Computed values

- Hacac adsorbed on Al/Cu-terminated θ-CuAl2(101), Hacac: acetylacetone (enol): rev-vdW-DF2 d$_{min}$(O–Al), adsorbate O to surface Al 1.91 Å, d$_{min}$(C–Al), adsorbate C to surface Al 2.07 Å, longest C-C bond length in the adsorbate 1.51 Å, length of the longest C-O bond within the adsorbed species 1.59 Å
- iPrOH adsorbed on bare Al(111), coverage 0.91 per nm², intact: vdW-DF2 d$_{min}$(O_ads-Al_surf) 2.10 Å